Simulation summary

Task: estimate the r2SCAN+rVV10 result for Tl4SeCl2(103) in I-42d, tetragonal.
Answer: surface energy 0.3 J/m2

Task: estimate the DFT-r2SCAN result for Ba4LaIn2HfO10 in P4/mmm (no spin).
Answer: density 6.92 g/cm³ and cohesive energy 5.74 eV/atom

Task: estimate the DFT-r2SCAN result for Cu2Ta4O11 in C2/c.
Answer: bulk modulus 189 GPa

Q: What does DD-RSH-CAM with spin-orbit coupling give for Bi2SiO5 in Cmc21?
A: The calculated band gap is 4.7 eV.

Task: estimate the DFT-r2SCAN result for BaPtO3 (barium platinate) in P63/mmc, hexagonal.
Answer: calculated least direct gap 0.47 eV

Q: What does DFT-r2SCAN give for BaF2 in P-62m?
A: The hole self-trapping energy is 1.58 eV and the depth of the self-trapped hole's level is 4.28 eV.

Task: estimate the DFT-r2SCAN result for the neutral Pt vacancy (VPt) in AlPt5Ta in P4/mmm, tetragonal (Pt-rich).
Answer: formation energy 1.5 eV

Q: What does DFT-PBEsol give for HfRe in Fd-3m?
A: The magnetic moment is 0.0 μB/atom.

Q: What does DFT-HSE06 give for FeAg2Na4Cl8 in I4/mmm, tetragonal?
A: The calculated least direct gap is 3.15 eV.

Q: What does DFT-r2SCAN give for Ru8Ag8O27 in P-4m2, tetragonal?
A: The volume is 12 Å³/atom.

Q: What does DFT-r2SCAN give for C49 HfSi2 in Cmcm?
A: The density is 8.02 g/cm³, the cohesive energy is 5.79 eV/atom and the states at Fermi level is 0.21 per eV per atom.
As measured, HfSi2 (Cmcm) has a density of 8.02 g/cm³.

Task: estimate the DFT-PBEsol result for B20 cobalt monosilicide (compare: mixture).
Answer: band gap in PBEsol 0.00 eV

Task: estimate the DFT-r2SCAN result for SrZr2CN2 in P-3m1.
Answer: density 6.10 g/cm³, energy above competing phases 33 meV/atom, cohesive energy 6.41 eV/atom and states at Fermi level 0.09 per eV per atom

Q: What does r2SCAN+rVV10 give for UB2O6 (uranyl metaborate) in C2/c, monoclinic?
A: The magnetic moment is 0.0 μB/atom.

Task: estimate the DFT-r2SCAN result for Pd3Ni3Hf2 in P63/mmc, hexagonal.
Answer: calculated band gap 0.0 eV

Task: estimate the DFT-r2SCAN result for AlCuLa2O6 in R-3, rhombohedral.
Answer: calculated band gap 1.1 eV